compound; space group; method; remark; average DOS within approximately ±0.4 eV of the Fermi level [states/eV per atom]
Co3NiSi8; Pm-3m; DFT-PBEsol; doubtful; 0.289